When the (001) surface of BiTaO5 (Cc) is calculated with DFT-r2SCAN (remark: may be polar), the E_surf is 0.81 J/m². We ran DFT-r2SCAN on the (11-23) facet of ZrTiMn4 (R3m, no. 160) and found that its E_surf is 1.94 J/m². When the (210) facet of MgAl2SiN4 (Pmn2_1, no. 31) is calculated with r2SCAN+rVV10, the E_surf is 2.53 J/m². When the (101) facet of Co3Si (I4/mcm, no. 140) is calculated with DFT-r2SCAN, the E_surf is 1.92 J/m². When the (10-14) facet of Mn3Fe (R-3m, no. 166) is calculated with DFT-r2SCAN, the E_surf is 1.85 J/m². When the (02-21) facet of Na2Sn3S4 (R-3m, no. 166) is calculated with r2SCAN+rVV10 (remark: perhaps lowered by a distortion), the E_surf is 0.22 J/m². When the (100) facet of PtSbS (P2_13, no. 198) is calculated with r2SCAN+rVV10, the E_surf is 0.58 J/m². When the (213) facet of SrMn2GaAsO3 (I4mm, no. 107) is calculated with DFT-r2SCAN, the E_surf is 0.91 J/m².